Task: estimate the r²SCAN result for the Si vacancy (V_Si) near the SiO2/4H-SiC(1-100) interface (2.1 Å into the 4H-SiC from interface 2, at a site bonded to 4 C, Fermi level at the VBM of 4H-SiC, against Si) (remark: one site in one model; not checked against measurements).
Answer: formation energy for a defect charge of -1 8.57 eV, formation energy for a defect charge of -2 10.83 eV and formation energy for a defect charge of -3 13.62 eV

Task: estimate the optB88-vdW//rev-vdW-DF2 result for N2H4(ads) → NH2NH(ads) + H(ads) on acetylacetonate-covered Ir(111) (3.1 ligands/nm²) (1.61 nm² cell, acac: acetylacetonate) (remark: the same calculation in rev-vdW-DF2 missed its lab check on clean surfaces' barriers; the layer rearranges into a lower form than its reference; the layer rearranges into a higher form than its reference, and a lower one may exist; the layer has a lower arrangement that the search missed; the barrier may be too high, as the path starts above the reactants' lowest state; the search may have missed a lower arrangement of the layer).
Answer: reverse barrier referenced to the products adsorbed separately 0.65 eV

Q: What does RPBE//r2SCAN+rVV10 give for the etch reaction ZnF2(s) + 2 CF3COOH(g) → Zn(CF3COO)2(g) + 2 HF(g) of solid ZnF2 (P42/mnm) (remark: only r2SCAN+rVV10 has a lab check's verdict)?
A: The overall reaction energy per atom removed is 1.13 eV.

Task: estimate the LAK on r2SCAN geometries result for a Zn atom (bonded to 4 O; to 5 O without the defect; 2.31 Å from the defect) at an O vacancy (charge +2; the missing O was bonded to 2 Ga and 2 Zn; nearest metals Ga at 2.1 Å, Zn at 2.2 Å, Zn at 2.3 Å, Ga at 2.4 Å and In at 3.4 Å) in amorphous InGaZnO4 quenched at 3 K/ps (remark: such values missed their lab check; a learned potential made the glass; the sign means little, as η is near 1).
Answer: ⁶⁷Zn quadrupolar coupling constant C_Q -17.3 MHz

Q: What does RPBE give for a Ge DB backed by three Ge atoms near the Ge(001)/Al2O3 interface (0.7 Å into the Ge from interface 1, the upper (001) face of Ge against Al2O3, total charge 0, reaction: Ge-H + H2O → Ge-OH + H2) (remark: one path at one site in one model; an end point may not be fully relaxed; the path dips below its start; not checked against measurements)?
A: The IS energy vs. isolated neutral passivated site + H2O(g) is 0.99 eV.

Q: What does r2SCAN+rVV10 give for Fe_Ti–V_O at the 180° (100) DW in t-BaTiO3 (a, b of SrTiO3, q = +1, defect at (0.5, 0.5, 0.5)/(0.5, 0, 0.5) of the non-polar parent cell, 65 Å² of wall plane per defect) (remark: not checked against measurements; uncorrected for its images' field, which can attract the wall)?
A: The binding energy between defect and domain wall, Eb > 0 for attraction is 0.007 eV and the abs(ΔE) between the two domains is 0.000 eV.

Q: What does ωB97M-V/SMD//B3LYP-D4 give for the Si-N cleavage reaction in the SiN_x wet etch by aqueous H3PO4 (model cluster Si(NH2)2(OH)-NHSiH3) (microsolvated with 1 extra H2O, 1 mol·L⁻¹ etchant, associative (via adduct)) (remark: this method missed its lab check; probably overstates the barrier, as another protonated group would leave first; ωB97M-V's Si-N barriers are far below those from measured etch rates)?
A: The Gibbs energy of activation at 25 °C taken as the largest increase from the reactants or any preceding minimum is 40.7 kJ mol⁻¹ and the log10 of the Eyring rate constant per bond (s⁻¹) at 25 °C and 1 M etchant is 5.7.

Task: estimate the ωB97M-V/SMD//B3LYP-D4 with no outer waters result for the monoanion [Ta(C2H2O3)(OH)4]⁻ in water solution (distorted octahedral, singlet, ligand bound by 1 alcohol O and 1 carboxyl O; ligand, in any protonation state: glycolate).
Answer: WBI(Ta–O_alcohol) 0.81, Ta–O(carboxyl) Wiberg bond index 0.42, lowest Ta–OH Wiberg bond index 0.76 and max. WBI(Ta–OH) 0.83

Q: What does r2SCAN on HSE06 geometries give for F_O-Si_Hf in hafnon (hafnium orthosilicate) (charge 0, spin 1/2, about C1 symmetry, nucleus: Hf with 8 O at 2.05 to 2.30 Å, 3.17 Å from the atom with the most spin)?
A: The net spin within the atom's Voronoi cell is 0.000 electrons.

Q: What does r2SCAN+rVV10 give for the reaction O-H* + GeCl4 + pyridine → O-GeCl3* + pyridine·HCl (first ligand exchange) on α-cristobalite SiO2(101) with 4.9 single silanols per nm² (1.63 nm² cell)?
A: The change in outward dipole moment per cell from the pre-reaction to the post-reaction surface (any gaseous product removed) is 0.24 e Å.

Task: estimate the optB88-vdW on rev-vdW-DF2 geometries result for an ordered monolayer of the sulfonic acid C10H5F17O3S (R-SO3H → RSO3* + ½ H2, R = 1H,1H,2H,2H-perfluorodecyl) on bare Au(111) (3.43 molecules per nm², 1 per cell) (remark: not checked against measurements; noisy by about 0.05 eV; without the herringbone reconstruction).
Answer: work function of the bare surface 5.49 eV

Task: estimate the r²SCAN result for an O atom (neighbours In at 2.13 Å (which has 6 O), In at 2.13 Å (4 O), In at 2.17 Å (5 O), In at 2.39 Å (6 O); 2.36 Å from the defect) at an O vacancy (charge 0; the missing O was bonded to 3 In; nearest metals In at 1.6 Å, In at 2.0 Å, In at 2.1 Å, Zn at 3.6 Å and Zn at 3.6 Å) in non-crystalline In-Zn oxide of metal composition In:Zn = 2:1 (remark: not checked against measurements; a learned potential made the glass; with the core hole its sign may differ).
Answer: initial-state ΔBE(O 1s) vs. the O mean in the defect-free film 0.35 eV and initial-state ΔBE(O 1s) vs. the same atom without the defect 0.55 eV

Q: What does r2SCAN with HSE06 band edges give for the point defect As_i in ordered Mg0.25Zn0.75Se (P-43m) (atomically ordered alloy) (remark: a lower state may be missing; the guest may have taken a host atom's site; an unsure finite-size correction; the host's gap may be too narrow)?
A: The charge-state transition level (+3/+1) referenced to the VBM is 0.38 eV and the charge-state transition level (+3/+1) under the CBM is 2.26 eV.

Q: What does r²SCAN give for a Zn atom (bonded to 4 O; 1.84 Å from the defect) at an O vacancy (charge +2; the missing O was bonded to 1 Ga and 2 Zn; nearest metals Zn at 1.8 Å, Ga at 1.9 Å, Zn at 2.2 Å, Ga at 3.1 Å and Zn at 3.4 Å) in non-crystalline Ga-Zn oxide of metal composition Ga:Zn = 1:2 (remark: not checked against measurements; a learned potential made the glass; includes a lasting rearrangement of the glass; without the cell's charged background, about 0.2 eV higher per unit of positive charge; with the core hole its sign may differ)?
A: The initial-state ΔBE(Zn 1s) vs. the Zn mean in the defect-free film is 0.42 eV and the initial-state ΔBE(Zn 1s) vs. the same atom without the defect is 0.25 eV.

Q: What does DD-PBE0 on HSE06 geometries give for N_O-v_Y in cubic yttria (charge -3, spin 1/2, on the Y site with 6 O at a mean 2.28 Å, about C1 symmetry, nucleus: Y with 1 N at 2.22 Å and 5 O at 2.27 to 2.36 Å, 2.22 Å from the atom with the most spin)?
A: The net spin within the atom's Voronoi cell is 0.008 electrons.

Task: estimate the PBEsol result for the band of the rock of CH3 bonded to C (4 modes per cell) at the reacting site after the step ZnEt* → Zn* + Et* (earlier: ZnEt2 dissociates at its bond to Et) on bare (0001)-oriented Ru (simulation cell of 1.0 nm²) (remark: such values missed their lab check in r2SCAN+rVV10; the product may have lower forms).
Answer: intensity-weighted mean harmonic frequency 969 cm-1